DFT-PBEsol run on HfTb3S6 (Pnnm) finished: ΔE(f → empty bands) in the Hubbard-I limit = 3.6 eV